Formula & System & Method & Remark & Isotropic ¹⁷O hyperfine coupling [MHz] & Principal ¹⁷O hyperfine value (smallest in size) [MHz] & Principal ¹⁷O hyperfine value (middle in size) [MHz] & Principal ¹⁷O hyperfine value (largest in size) [MHz] \\
\hline
low-density amorphous structure of InGaZnO4 at 4.75 grams per cubic centimetre & O atom (neighbours Ga at 1.82 Å (which has 4 O), Zn at 1.95 Å (4 O), In at 2.08 Å (5 O); 3.28 Å from the defect) at an O vacancy (charge +1; the missing O was bonded to 2 In, 1 Ga and 1 Zn; nearest metals Ga at 2.1 Å, In at 2.1 Å, Zn at 2.6 Å, In at 2.6 Å and Zn at 3.5 Å) & LAK on r2SCAN geometries & not checked against measurements; a learned potential made the glass; this form is never the stable one in HSE06 & -59.8 & -52.6 & -52.8 & -74.0 \\
amorphous Ga-Zn oxide (Ga:Zn = 1:2) & O atom (neighbours Ga at 1.87 Å (which has 4 O), Ga at 1.88 Å (4 O), Ga at 1.99 Å (4 O); 2.62 Å from the defect) at an O vacancy (charge +1; the missing O was bonded to 1 Ga and 2 Zn; nearest metals Ga at 1.8 Å, Zn at 2.1 Å, Zn at 2.3 Å, Zn at 3.2 Å and Ga at 3.4 Å) & HSE06 on r2SCAN geometries & not checked against measurements; a learned potential made the glass; it may ionize in a larger cell; this form is never the stable one in HSE06 & -124 & -114 & -114 & -144 \\
amorphous In-Ga-Zn oxide (In:Ga:Zn = 4:1:1) & O atom (neighbours Ga at 1.80 Å (which has 3 O), Zn at 1.95 Å (4 O), In at 2.19 Å (6 O); 1.92 Å from the defect) at an O vacancy holding one H (charge 0; as H on metal; the missing O was bonded to 2 In, 1 Ga and 1 Zn; nearest metals Zn at 2.0 Å, In at 2.3 Å, In at 2.3 Å, Ga at 2.3 Å and Ga at 3.3 Å) & HSE06 on r2SCAN geometries & not checked against measurements; a learned potential made the glass; it may ionize in a larger cell; this form is never the stable one in HSE06 & -49.3 & -37.6 & -38.1 & -72.2 \\
a-InGaZnO (In:Ga:Zn = 3:2:1) & O atom (neighbours Ga at 1.84 Å (which has 3 O), In at 2.05 Å (6 O), In at 2.28 Å (6 O); 3.01 Å from the defect) at an O vacancy (charge +1; the missing O was bonded to 2 In, 1 Ga and 1 Zn; nearest metals Ga at 2.0 Å, Zn at 2.5 Å, In at 2.7 Å, In at 3.1 Å and In at 3.6 Å) & LAK on r2SCAN geometries & not checked against measurements; a learned potential made the glass; it may ionize in a larger cell; this form is never the stable one in HSE06 & -61.3 & -52.9 & -53.6 & -77.4 \\
amorphous indium zinc oxide with an atomic In:Zn ratio of 5:1 & O atom (neighbours In at 2.07 Å (which has 3 O), In at 2.16 Å (6 O), In at 2.28 Å (6 O), In at 2.36 Å (6 O); 3.08 Å from the defect) at an O vacancy (charge +1; the missing O was bonded to 3 In; nearest metals In at 1.8 Å, In at 2.0 Å, In at 2.2 Å, In at 3.6 Å and In at 3.6 Å) & LAK on r2SCAN geometries & not checked against measurements; a learned potential made the glass; this form is never the stable one in HSE06 & -29.0 & -17.3 & -17.5 & -52.0 \\
a-InGaZnO (In:Ga:Zn = 2:1:2) & O atom (neighbours Zn at 1.97 Å (which has 4 O), Ga at 2.02 Å (5 O), In at 2.13 Å (5 O), In at 2.17 Å (4 O); 3.69 Å from the defect) at an O vacancy (charge +1; the missing O was bonded to 2 In and 2 Zn; nearest metals In at 2.3 Å, In at 2.3 Å, Zn at 2.7 Å, Zn at 3.1 Å and In at 3.7 Å) & LAK on r2SCAN geometries & not checked against measurements; a learned potential made the glass; it may ionize in a larger cell; this form is never the stable one in HSE06 & -48.8 & -43.1 & -43.2 & -60.0 \\
amorphous form of In2O3 & O atom (neighbours In at 2.08 Å (which has 4 O), In at 2.16 Å (4 O), In at 2.31 Å (7 O), In at 2.34 Å (5 O); 2.4 Å from the defect) at an O vacancy (charge +1; the missing O was bonded to 3 In; nearest metals In at 2.0 Å, In at 2.1 Å, In at 2.5 Å, In at 3.4 Å and In at 3.7 Å) & r2SCAN & not checked against measurements; a learned potential made the glass; this form is never the stable one in HSE06 & -43.4 & -31.7 & -31.9 & -66.7 \\
amorphous Ga-Zn oxide (Ga:Zn = 1:1) & O atom (neighbours Ga at 1.86 Å (which has 5 O), Zn at 1.92 Å (4 O), Zn at 1.95 Å (3 O); 5.43 Å from the defect) at an O vacancy holding one H (charge 0; as H on metal; the missing O was bonded to 2 Ga and 2 Zn; nearest metals Zn at 1.9 Å, Zn at 2.0 Å, Ga at 2.4 Å, Ga at 2.4 Å and Zn at 3.1 Å) & LAK on r2SCAN geometries & not checked against measurements; a learned potential made the glass; this form is never the stable one in HSE06 & -48.6 & -39.3 & -39.5 & -66.8 \\
amorphous indium gallium oxide with an atomic In:Ga ratio of 1:5 & O atom (neighbours Ga at 1.83 Å (which has 4 O), Ga at 1.88 Å (4 O), In at 2.09 Å (4 O); 2.98 Å from the defect) at an O vacancy (charge +1; the missing O was bonded to 1 In and 2 Ga; nearest metals Ga at 1.8 Å, In at 2.0 Å, Ga at 2.5 Å, Ga at 3.4 Å and Ga at 3.5 Å) & LAK on r2SCAN geometries & not checked against measurements; a learned potential made the glass & -75.0 & -64.0 & -65.0 & -96.0 \\
amorphous indium gallium oxide with an atomic In:Ga ratio of 1:2 & O atom (neighbours Ga at 1.89 Å (which has 4 O), Ga at 1.94 Å (3 O), In at 2.23 Å (5 O), In at 2.24 Å (6 O); 2.74 Å from the defect) at an O vacancy (charge +1; the missing O was bonded to 3 Ga; nearest metals Ga at 1.8 Å, Ga at 2.3 Å, Ga at 2.7 Å, Ga at 2.9 Å and Ga at 3.0 Å) & r2SCAN & not checked against measurements; a learned potential made the glass; it may ionize in a larger cell; this form is never the stable one in HSE06 & -69.6 & -62.0 & -62.2 & -84.6 \\
amorphous Ga-Zn oxide (Ga:Zn = 5:1) & O atom (neighbours Ga at 1.89 Å (which has 3 O), Ga at 1.96 Å (4 O), Ga at 2.06 Å (4 O), Zn at 2.19 Å (5 O); 5.29 Å from the defect) at an O vacancy holding one H (charge 0; as H on metal; the missing O was bonded to 2 Ga and 2 Zn; nearest metals Zn at 1.8 Å, Ga at 1.9 Å, Zn at 2.2 Å, Ga at 2.3 Å and Ga at 3.2 Å) & LAK on r2SCAN geometries & not checked against measurements; a learned potential made the glass; this form is never the stable one in HSE06 & -53.5 & -40.7 & -40.9 & -79.0 \\
amorphous indium zinc oxide with an atomic In:Zn ratio of 1:1 & O atom (neighbours Zn at 1.95 Å (which has 4 O), In at 2.09 Å (5 O), In at 2.11 Å (5 O); 2.64 Å from the defect) at an O vacancy (charge +1; the missing O was bonded to 2 In and 1 Zn; nearest metals In at 1.9 Å, In at 2.0 Å, Zn at 2.1 Å, Zn at 3.4 Å and Zn at 3.4 Å) & LAK on r2SCAN geometries & not checked against measurements; a learned potential made the glass; it may ionize in a larger cell; this form is never the stable one in HSE06 & -52.0 & -45.2 & -45.8 & -65.0 \\
a-InGaZnO (In:Ga:Zn = 1:4:1) & O atom (neighbours Ga at 1.85 Å (which has 3 O), In at 2.14 Å (5 O), In at 2.19 Å (6 O); 3.09 Å from the defect) at an O vacancy (charge +1; the missing O was bonded to 3 Ga; nearest metals Ga at 1.6 Å, Ga at 1.8 Å, Ga at 2.4 Å, Ga at 3.6 Å and Ga at 3.7 Å) & LAK on r2SCAN geometries & not checked against measurements; a learned potential made the glass; this form is never the stable one in HSE06 & -46.0 & -34.3 & -34.9 & -68.8 \\
amorphous In-Ga oxide (In:Ga = 2:1) & O atom (neighbours Ga at 1.93 Å (which has 5 O), In at 2.27 Å (5 O), In at 2.28 Å (7 O), In at 2.34 Å (6 O); H at 1.87 Å; 1.87 Å from the defect) at interstitial H (charge 0; as H on metal; nearest metals In at 2.1 Å, Ga at 2.7 Å, In at 2.8 Å, In at 3.2 Å and Ga at 3.2 Å) & r2SCAN & a learned potential made the glass; the structure isn't a minimum in HSE06; this form is never the stable one in HSE06 & -102 & -61.0 & -62.0 & -184 \\
amorphous In-Ga-Zn oxide (In:Ga:Zn = 1:1:4) & O atom (neighbours Zn at 1.91 Å (which has 3 O), Zn at 1.97 Å (4 O), Zn at 2.01 Å (4 O), Zn at 2.03 Å (3 O); 2.7 Å from the defect) at an O vacancy (charge +1; the missing O was bonded to 4 Zn; nearest metals Zn at 1.9 Å, Zn at 2.1 Å, Zn at 2.3 Å, Zn at 3.1 Å and In at 3.5 Å) & HSE06 on r2SCAN geometries & not checked against measurements; a learned potential made the glass; this form is never the stable one in HSE06 & -96.0 & -79.0 & -79.0 & -130 \\
a-InGaZnO (In:Ga:Zn = 3:1:2) & O atom (neighbours Zn at 2.00 Å (which has 4 O), Zn at 2.05 Å (4 O), In at 2.11 Å (5 O), In at 2.20 Å (5 O); 2.52 Å from the defect) at interstitial H (charge 0; as H on metal; nearest metals Zn at 1.9 Å, In at 2.1 Å, In at 2.4 Å, Zn at 2.8 Å and In at 3.3 Å) & r2SCAN & a learned potential made the glass; the structure isn't a minimum in HSE06; this form is never the stable one in HSE06 & -25.4 & -7.2 & -7.7 & -61.4 \\
amorphous indium gallium oxide with an atomic In:Ga ratio of 1:1 & O atom (neighbours In at 2.05 Å (which has 6 O), In at 2.05 Å (4 O), In at 2.14 Å (7 O), Ga at 2.25 Å (5 O); 3.05 Å from the defect) at an O vacancy (charge +1; the missing O was bonded to 3 In; nearest metals In at 2.0 Å, In at 2.0 Å, In at 2.4 Å, Ga at 3.2 Å and In at 3.5 Å) & LAK on r2SCAN geometries & not checked against measurements; a learned potential made the glass; this form is never the stable one in HSE06 & -58.6 & -48.8 & -49.0 & -78.1 \\
a-InGaZnO (In:Ga:Zn = 2:3:1) & O atom (neighbours Zn at 1.95 Å (which has 4 O), In at 2.11 Å (5 O), In at 2.15 Å (5 O), In at 2.22 Å (6 O); 3.22 Å from the defect) at an O vacancy (charge +1; the missing O was bonded to 2 In, 1 Ga and 1 Zn; nearest metals In at 1.9 Å, Zn at 2.2 Å, In at 2.4 Å, Ga at 2.6 Å and Ga at 3.7 Å) & HSE06 on r2SCAN geometries & not checked against measurements; a learned potential made the glass; it may ionize in a larger cell; this form is never the stable one in HSE06 & -56.5 & -47.6 & -47.9 & -74.0 \\
amorphous In-Zn oxide (In:Zn = 1:5) & O atom (neighbours Zn at 1.94 Å (which has 4 O), Zn at 1.95 Å (4 O), Zn at 2.01 Å (4 O), Zn at 2.03 Å (4 O); 2.41 Å from the defect) at interstitial H (charge 0; as H on metal; nearest metals Zn at 1.7 Å, Zn at 1.7 Å, Zn at 2.5 Å, Zn at 2.9 Å and Zn at 3.0 Å) & HSE06 on r2SCAN geometries & a learned potential made the glass; the structure isn't a minimum in HSE06; this form is never the stable one in HSE06 & -26.0 & -7.6 & -7.8 & -62.6 \\
amorphous gallium zinc oxide with an atomic Ga:Zn ratio of 2:1 & O atom (neighbours Ga at 1.87 Å (which has 3 O), Ga at 1.87 Å (4 O), Ga at 1.93 Å (4 O); 3.18 Å from the defect) at an O vacancy (charge +1; the missing O was bonded to 2 Ga and 1 Zn; nearest metals Zn at 1.9 Å, Ga at 1.9 Å, Ga at 2.5 Å, Ga at 3.1 Å and Ga at 3.2 Å) & r2SCAN & not checked against measurements; a learned potential made the glass; this form is never the stable one in HSE06 & -69.3 & -58.8 & -59.5 & -89.4 \\
amorphous In-Ga-Zn oxide (In:Ga:Zn = 5:1:3) & O atom (neighbours Ga at 1.80 Å (which has 4 O), In at 2.16 Å (5 O), In at 2.18 Å (6 O); 3.27 Å from the defect) at an O vacancy (charge +1; the missing O was bonded to 3 In and 1 Zn; nearest metals Zn at 1.9 Å, In at 2.1 Å, In at 2.2 Å, In at 2.8 Å and Zn at 3.0 Å) & LAK on r2SCAN geometries & not checked against measurements; a learned potential made the glass; it may ionize in a larger cell; this form is never the stable one in HSE06 & -61.6 & -54.6 & -54.9 & -75.4 \\
a-InGaZnO (In:Ga:Zn = 1:3:2) & O atom (neighbours Ga at 1.79 Å (which has 4 O), Ga at 1.83 Å (3 O), Zn at 2.46 Å (5 O); 3.4 Å from the defect) at an O vacancy (charge +1; the missing O was bonded to 2 Ga and 1 Zn; nearest metals Ga at 1.8 Å, Ga at 1.9 Å, Zn at 2.7 Å, Ga at 3.5 Å and Zn at 3.6 Å) & r2SCAN & not checked against measurements; a learned potential made the glass; this form is never the stable one in HSE06 & -19.7 & -7.2 & -7.6 & -44.3 \\
amorphous Ga2O3 & O atom (neighbours Ga at 1.83 Å (which has 3 O), Ga at 1.88 Å (5 O), Ga at 1.98 Å (5 O); 2.91 Å from the defect) at an O vacancy (charge +1; the missing O was bonded to 3 Ga; nearest metals Ga at 1.9 Å, Ga at 2.3 Å, Ga at 2.5 Å, Ga at 2.7 Å and Ga at 2.9 Å) & LAK on r2SCAN geometries & not checked against measurements; a learned potential made the glass; the structure isn't a minimum in HSE06; this form is never the stable one in HSE06 & -41.4 & -28.8 & -29.4 & -66.0 \\
amorphous In-Ga-Zn oxide (In:Ga:Zn = 2:1:1) & O atom (neighbours Zn at 2.06 Å (which has 4 O), In at 2.11 Å (5 O), In at 2.12 Å (5 O), In at 2.40 Å (6 O); 3.09 Å from the defect) at an O vacancy (charge +1; the missing O was bonded to 3 In and 1 Zn; nearest metals In at 2.1 Å, Zn at 2.2 Å, In at 2.3 Å, In at 2.5 Å and Ga at 3.3 Å) & r2SCAN & not checked against measurements; a learned potential made the glass; it may ionize in a larger cell; this form is never the stable one in HSE06 & -56.1 & -49.0 & -49.1 & -70.3 \\